compound	theory	bulk modulus B [GPa]	expt.
AlB2-type ZrB₂	r2SCAN	243	bulk modulus 218 GPa